Calculated properties

## Fe2PdAl2B2 (Cmmm, orthorhombic)
PBEsol results
bulk modulus: 193 GPa